SCAN+rVV10 predicts that V4C3 in Cmmm has a D(E) averaged from about 0.2 eV below to about 0.2 eV above E_F of 0.565 states/eV per atom. optB88-vdW gives Y3C2 in R-3m a D(E) averaged from about 0.2 eV below to about 0.2 eV above E_F of 0.355 states/eV per atom.